First-principles data

| formula | symmetry | system | functional | remark | result |
|---|---|---|---|---|---|
| alpha-quartz silica | P3<sub>2</sub>21 | P<sub>O</sub> defect, charge 0, spin 1/2, about C1 symmetry, nucleus: O with 2 Si at 1.61 to 1.62 Å, 3.35 Å from the atom with the most spin | r2SCAN on HSE06 geometries | in a test radical the isotropic part was over 25% off the all-electron value | isotropic part of the ¹⁷O hyperfine tensor -11.3 MHz; uniaxial hyperfine constant b of the oxygen-17 nucleus (A∥ = a + 2b) -1.92 MHz |
| zinc solute at the Σ5 (310)[001] coincidence-site-lattice symmetric tilt boundary in bcc molybdenum | - | substituting for Mo 2.1 Å from the boundary plane, one solute atom per 0.78 nm² | DFT (r2SCAN) | this method missed its lab check | energy change on moving the solute from a substitutional site in bulk Mo to the segregation site -0.19 eV |
| Ta impurity at the Sigma 11 (113) symmetric tilt boundary about [1-10] in fcc Cu | - | one solute atom per 0.85 nm² | DFT (r2SCAN) | this method missed its lab check | segregation energy at the most stable site, relative to a substitutional site in bulk Cu (negative = favorable segregation) -0.29 eV |
| polar orthorhombic (Pca21) ZrO2 with In on 12.5% of the cation sites and compensating vacancies on 3.12% of the O sites | - | stress-free, one quasi-random Zr28In4O62 cell, uniform polarization reversal with the polar and spacer layers swapping roles | DFT (LDA) | the same calculation in r2SCAN+rVV10 missed its lab check; real films switch at far lower fields | E<sub>c</sub>,int from the path's maximum slope, forward direction 8.1 MV/cm; intrinsic E<sub>c</sub> from the steepest slope of the path (backward) 6.1 MV/cm |